Calculated properties

Calculations on Cr on B's site in BN in F-43m (charge +1, 2 unpaired electrons) with r²SCAN yield an on-site force constant of Cr (in any direction) of 38.1 eV/Å².